Calculated properties

compound & case & functional & remark & thermochemical threshold at 0 K [eV] \\
\hline
dissociative ionization of gaseous GeCl2(C2H4) to GeCl2⁺ + C2H4 + 2e⁻ by electron impact & - & ωB97M-V//ωB97X-D3(BJ) & not checked against measurements & 10.38 \\
appearance of O⁺ from gaseous CH2FO under electron impact (co-products: CH2F + 2 e⁻) & parent molecule: fluoromethoxy radical & ωB97M-V//ωB97X-D3(BJ) & not checked against measurements; unsure, as CCSD(T) disagrees & 18.22 \\
the gas-phase dissociative ionization e⁻ + YH2 → YH⁺ + H + 2 e⁻ & - & r2SCAN-D4//ωB97X-D3(BJ) & not checked against measurements & 9.01 \\
gas-phase dissociative ionization e⁻ + MoCpH(CO)3 → MoCp(CO)3⁺ + H + 2 e⁻ & - & B2GP-PLYP-D3(BJ)//ωB97X-D3(BJ) & not checked against measurements & 10.15 \\
the gas-phase dissociative ionization e⁻ + SiH(vinyl) → Si(vinyl) + H⁺ + 2 e⁻ & - & ωB97M-V//ωB97X-D3(BJ) & not checked against measurements & 16.70 \\
gas-phase electron-impact dissociative ionization GeH2(C2H4) + e⁻ → GeH2⁺ (weakly bound complex) + C2H4 + 2e⁻ & - & ωB97M-V//ωB97X-D3(BJ) & not checked against measurements & 9.40 \\
the gas-phase dissociative electron attachment e⁻ + Ni(NMe2) → Ni + NMe2⁻ & - & B2GP-PLYP-D3(BJ)//ωB97X-D3(BJ) & not checked against measurements; the double hybrid and the other functionals disagree; spin-contaminated; an electronic state is unsure & 0.86 \\
gas-phase dissociative ionization e⁻ + c-C4H7F → C4H6F⁺ (SMILES F[C]1CCC1) + H + 2 e⁻ & parent molecule: fluorocyclobutane & ωB97M-V//ωB97X-D3(BJ) & - & 11.19 \\
dissociative electron capture by gaseous SiCl3 to give SiCl2⁻ and atomic chlorine & - & r2SCAN-D4//ωB97X-D3(BJ) & not checked against measurements & 1.79 \\
gas-phase dissociative ionization e⁻ + In(SiMe3)Cl2 → In(SiMe3)Cl + Cl⁺ + 2 e⁻ & - & ωB97M-V//ωB97X-D3(BJ) & not checked against measurements & 16.99 \\
dissociative ionization of gaseous B(GeH3)Cl2 to BCl2⁺ + GeH3 + 2e⁻ by electron impact & - & B2GP-PLYP-D3(BJ)//ωB97X-D3(BJ) & not checked against measurements & 10.77 \\
gas-phase ion-pair formation e⁻ + Mg(NEt2)(OH) → Mg(OH)⁻ + NEt2⁺ (rearranged) + e⁻ & - & B2GP-PLYP-D3(BJ)//ωB97X-D3(BJ) & not checked against measurements & 7.01 \\
the gas-phase dissociative ionization e⁻ + AlH(NEtMe) → AlH + NEtMe⁺ (rearranged) + 2 e⁻ & - & PBE0-D3(BJ)//ωB97X-D3(BJ) & not checked against measurements & 7.77 \\
dissociative electron capture by gaseous RhOI2 to give RhOI⁻ and atomic iodine & - & CCSD(T)//ωB97X-D3(BJ) & not checked against measurements; some of this molecule's thresholds have a large triples correction & -0.90 \\
gas-phase electron-impact dissociative ionization TaBr + e⁻ → Br⁺ + Ta + 2e⁻ & - & CCSD(T)//ωB97X-D3(BJ) & not checked against measurements; includes a large, rough spin-orbit shift; a ground state's spin is unsure; an atom's spin-orbit lowering may be too small & 15.24 \\
the gas-phase ion-pair formation e⁻ + Ta(NEt)Br3 → Ta(NEt)Br2⁺ + Br⁻ + e⁻ & - & ωB97M-V//ωB97X-D3(BJ) & not checked against measurements & 8.59 \\